Simulation summary

When Li2TiMoO6 [R3] is calculated with DFT-PBE (remark: doubtful), the electron effective mass is 1.67 m_e.
When a sheet of SrBrI is calculated with DFT (r2SCAN), the electron effective mass is 0.66 m_e.